Computed values

formula & space group & functional & remark & heat of formation [eV per atom] \\
\hline
RhPt2Al4 & R-3m & r2SCAN meta-GGA & - & -1.13 \\
Hf3Zr3S2Se10 & No. 8 & r²SCAN+D3(BJ) & - & -1.62 \\
Ti6VFe2Pt3N3 & No. 12 & GGA-PBEsol & doubtful: it relaxed to a cell whose proportions differ from the given one's by over 8% & -1.09 \\
SrWO3 & Imma & GGA-PBEsol & - & -2.46 \\